Calculated properties

cubic dysprosium(III) oxide, v_O migration, ion charge: -2, path: the easiest by HSE06 on a learned potential's paths => migration barrier 1.00 eV